DFT results

DFT-HSE06 run on Al3Cu2La3 (space group P21/m), point defect Ni_Cu, 1/8 substitution finished: substitutional energy = -0.15 eV
DFT-r2SCAN run on (010) SSe2Sr3 surface (space group Immm), thickness t = 12.3 Å finished: surface energy = 0.42 J/m²
DFT-HSE06 run on GeHfO3 (space group R3m), point defect Al_Ge, 1/7 substitution finished: theoretical largest eigenvalue gap in the neighborhood of the Fermi level = 2.394 eV, theoretical highest occupied to lowest unoccupied eigenvalue gap = 2.394 eV, total spin magnetic moment of the cell = 1 μB, largest on-site spin moment = 0.142 μB
DFT-PBEsol run on GaTiZn (space group P63/mmc) finished: mean density of states in a window of roughly ±0.4 eV centred on EF = 0.472 states/eV per atom
r²SCAN+rVV10 run on Ag2Sc2Se5Sr2Te (space group Cm) (remark: doubtful: it includes the strain energy of another functional's geometry) finished: mixing enthalpy with respect to Cmcm SrScAgTe3 and Cmcm SrScAgSe3 = 4.548 meV atom⁻¹
PBEsol+D3(BJ) run on potassium cyanide (KCN) (space group Pmmn), (001) surface plane, thickness t = 10.5 Å finished: IP = 6.32 eV
MACE-MPA-0 (machine-learned potential) run on (100) CrN5Nb4 surface (space group I4/m), thickness t = 13.7 Å finished: surface energy = 1.08 J/m²
mBEEF run on FeSeS (space group P2/m) finished: average volume per atom = 15.0 Å³/atom
DFT-HSE06 run on HfZrInAl (space group P4mm), neutral In-on-Al antisite, 32-atom cell, from the pure elements (remark: doubtful: it includes the strain energy of another functional's geometry) finished: energy of formation = 0.45 eV
SCAN+rVV10 run on BaCaIr2N2 (space group P-4m2) finished: mean density of states in a window of roughly ±0.4 eV centred on EF = 0.398 states/eV per atom
DFT-r2SCAN run on As4Ti4Zr3 (space group Immm), point defect Ge_As (8-fold site), 25% Ge doping finished: mean density of states in a window of roughly ±0.4 eV centred on EF = 0.664 states/eV per atom
DFT (LDA) run on AlGa2NP2 (space group P3m1), point defect Zn_Al (next to 4 P), 1/6 substitution finished: theoretical highest occupied to lowest unoccupied eigenvalue gap = 0.000 eV
DFT-r2SCAN run on Al3CoSc4 (space group P4/mmm), point defect Ru_Co, 1/4 substitution finished: a = 3.297 Å, unit cell dimension c = 13.58 Å, doped-site bond distance d_avg, averaged over the 8 nearest neighbours = 2.774 Å, relative change in volume per atom = 0.221 %
DFT-HSE06 run on Ti3C2N (space group Immm), (010) surface, 4.3 Å film finished: work function Φ = 3.23 eV
PET-OMat-S (machine-learned potential) run on KAlS2 (space group C2), neutral S vacancy (4-fold site), 32-atom cell, from the pure elements finished: energy of formation = 3.43 eV
DFT-PBEsol run on ScIrCoIn (space group F-43m), Y substituting for Sc, 1 in 8 finished: mean density of states in a window of roughly ±0.4 eV centred on EF = 0.457 states/eV per atom
DFT-HSE06 run on NaSe8Ti5 (space group C2/m), neutral point defect Se_i, 28-site supercell, all Δμ = 0 relative to the elemental phases (remark: doubtful: it includes the strain energy of another functional's geometry) finished: energy of formation = 1.10 eV
DFT-r2SCAN run on Al5Sb3Se3 (space group Pmm2), Si substituting for Al (next to 3 Sb and 1 Se), 3.33% Si finished: a = 4.183 Å, lattice parameter b = 12.45 Å, unit cell dimension c = 5.998 Å, doped-site bond distance d_avg, averaged over the 4 nearest neighbours = 2.558 Å, relative change in volume per atom = -0.085 %
LAK run on CaIn2 (space group P63/mmc), point defect Ag_In, 25% Ag doping finished: mean density of states in a window of roughly ±0.4 eV centred on EF = 0.470 states/eV per atom
DFT-PBEsol run on MoNb5Pt4W6 (space group I-42m) finished: enthalpy of formation = -0.11 eV atom⁻¹
PBEsol+D3 run on Ga4AlBP6 (space group P3m1), neutral Al-on-B antisite, 48-atom cell, from the pure elements (remark: doubtful: it includes the strain energy of another functional's geometry) finished: energy of formation = -2.10 eV
DFT-PBEsol run on dizirconium silicide (Zr2Si) (space group I4/mcm), point defect Sn_Si, 1/8 substitution finished: mean density of states in a window of roughly ±0.4 eV centred on EF = 0.615 states/eV per atom
DFT-PBEsol run on FeMnS3 (space group P21/m) finished: magnetic moment = 0.66 μ_B/atom
DFT-r2SCAN run on Cu5GaHg2 (space group Fmmm) finished: mean density of states in a window of roughly ±0.4 eV centred on EF = 0.232 states/eV per atom